Bi1 Sc2 Te1 (R-3m), neutral tellurium vacancy, pure-element reservoirs, 28-atom supercell by DFT-r2SCAN → ΔEf 3.93 eV